Calculated properties

crystal  symmetry  system  method  remark  result
scandium zinc indium silicide (Sc3ZnIn3Si2)  P-62m, no. 189  -  PBEsol  without LO-TO splitting  highest-frequency Γ mode without LO–TO splitting 291 cm⁻¹
CuAu-type CuInS2  -  (001) biaxial strain, ε = -1%  PET-MAD-S 1.6+D3(BJ) (machine-learned potential)  -  energy difference ΔE with respect to the unstrained lattice 0.907 meV per atom; average in-plane stress (σxx + σyy)/2 (tensile > 0) -0.698 GPa
Ga6P5As  P-4m2, no. 115  -  PBEsol  -  atomic volume 20.5 Å^3/atom
magnesium nickel phosphide (MgNi2P2)  I4/mmm, no. 139  -  optPBE-vdW  without LO-TO splitting  highest-frequency Γ mode without LO–TO splitting 463 cm⁻¹
magnesium oxide (MgO2)  Pa-3, no. 205  ε_[001] = -1.5%, uniaxial  MACE-MPA-0 (machine-learned potential)  -  energy difference ΔE with respect to the unstrained lattice 1.037 meV per atom; uniaxial normal stress (compression negative) -2.245 GPa
Ag-Cu-Pt compound AgCu2Pt  I-4m2, no. 119  -  EAM (force field)  -  wavenumber of the lowest-lying optical phonon at the Brillouin zone centre (negative if imaginary) 130.3 cm⁻¹
cesium potassium lithium fluoride (Cs2K3LiF6)  C2, no. 5  -  PBEsol  doubtful  hole effective mass (harmonic mean over directions) 3.037 m_e
CoPt3  C2/m  +2.4% biaxial strain in the (001) plane  HSE06  -  calculated electronic band gap 0.00 eV